* wurtzite ZnS (P63mc), (10-10) surface, 9.8 Å film: Stillinger-Weber (force field) surface energy σ 1.03 J m⁻²
* InGa2As3(11-20) slab (P3m1, trigonal), 8.3 Å thick layer: SevenNet-l3i5 (machine-learned potential) surface energy σ 0.46 J m⁻²
* wurtzite GaSb (P63mc), (11-20) surface, 12.8 Å film: PBE+D3 (remark: doubtful: it includes the strain energy of another functional's geometry) surface energy σ 0.55 J m⁻²
* GeO2(100) slab (P43212, tetragonal), 5.0 Å thick layer: vdW-DF-cx surface energy σ 0.61 J m⁻²